Calculated properties

Within r²SCAN+rVV10, Pm-3m ErMg(110) on P3121 Te(10-10) (remark: this method failed a lab check: work of separation) is found to have an ideal work of separation (W_sep) of 2.42 J m-2.
CoSi2(001)/Si(001) interface with 1/2 ML of Co and Ga substituted for Si (0.84×10¹⁴ per cm²) was studied in r2SCAN (remark: an idealized interface; this method failed its lab check), where its change in the conduction-band Schottky barrier with dopant segregation (doped − undoped) equals 0.01 eV.
Within r²SCAN+rVV10, an InGaO3 (10-10)/KHoS2 (0001) stack is found to have an ideal work of separation (W_sep) of 0.32 J m-2, a d_min (film–substrate) of 2.85 angstrom and an interface dipole potential of 2.27 eV.
a film of a-Ga0.7Ti0.3ON0.43 on single-layer MoS2 was studied in r²SCAN with hybrid band edges (remark: a learned potential made the glass; this method failed its lab check), where its conduction band offset E_c(insulator) − E_c(semiconductor) equals 0.887 eV and its valence band offset E_v(semiconductor) − E_v(insulator) equals 1.184 eV.
Within r²SCAN+rVV10, a WN (10-10)/As2Te3 (100) stack is found to have a d_min (film–substrate) of 3.09 angstrom and an interface dipole potential of 0.31 eV.
a Mo3Ge (110)/YPd3 (110) stack was studied in r²SCAN+rVV10, where its ideal work of separation (W_sep) equals 4.45 J m-2, its d_min (film–substrate) equals 2.56 angstrom and its contact potential difference Φ(film) − Φ(substrate) equals -0.57 eV.
a ZnTe (100)/MgSiAs2 (101) heterostructure was studied in r²SCAN+rVV10 with HSE06 band edges, where its valence band offset E_v(film) − E_v(substrate) equals -0.02 eV and its conduction band offset E_c(film) − E_c(substrate) equals 0.26 eV.
In0.8125Ga0.1875Sb/InSb on InSb(110) was studied in HSE06 + SOC (remark: a layer has next to no gap), where its conduction band offset E_c(second layer) − E_c(first layer) equals 0.111 eV, its valence band offset E_v(first layer) − E_v(second layer) equals 0.039 eV, its computed bandgap of the first layer equals -0.073 eV and its computed bandgap of the second layer equals 0.077 eV.
β-Al1.5In0.25Ga0.25O3/β-Al0.5In0.25Ga1.25O3, coherently strained to (−201)-oriented β-Al1.25In0.25Ga0.5O3 was studied in a dielectric-dependent hybrid + SOC (remark: this method failed a lab check: barrier for holes), where its valence band offset E_v(first layer) − E_v(second layer) equals -0.340 eV.
Within r²SCAN+rVV10, single-layer MoS2 contacted by Cu (111) is found to have an unrelaxed work of adhesion of 1.027 J m-2, a height of the monolayer above the substrate surface of 2.309 angstrom, a work function Φ of the contact of 4.919 eV and a vacuum level with the sheet relative to that without it of -0.204 eV.
a film of PdTe on ZnSe (001) was studied in r2SCAN, where its interface energy equals 0.79 J m-2.
Within r2SCAN, a film of ScCo on H-terminated diamond (110) is found to have an interface energy of 1.29 J m-2.
monolayer h-BN on Pt(100) was studied in r²SCAN+rVV10 with HSE06 band edges, where its E_c − E_F at the interface equals 3.824 eV and its E_F − E_v at the interface equals 1.797 eV.
Within r²SCAN+rVV10, CuAu (101) on N-terminated tungsten carbide-type TaN (0001) is found to have a separation work of 1.98 J m-2, a work of adhesion W_ad (at most 2γ_metal) of 1.98 J m-2, a θ_c of 66 degrees and an interfacial spacing d of 1.89 angstrom.
Within r²SCAN+rVV10, a zinc-blende BN (110)/NiSi2 (110) stack (remark: an idealized interface; this method failed its lab check) is found to have a relaxed-ion A/C of the interface of -4.3 m²/F and an EOT increase with ions allowed to relax of -1.5 angstrom.
Within r2SCAN, a film of a-Al0.5B0.5O0.91N0.39 on GaN (remark: a learned potential made the glass) is found to have a volumetric mass density of the gate dielectric of 2.321 g cm⁻³ and an insulator's high-frequency relative permittivity ε_∞ of 2.659.